With HSE06-D3(BJ) on r²SCAN+rVV10 geometries, we obtain for one Se atom on suspended 1H-MoS2 monolayer with a closest-spaced top–bottom pair of S vacancies (in the landing configuration) a theoretical HOMO–LUMO gap at the Γ point in a periodic sheet of 79 atoms of 1.70 eV.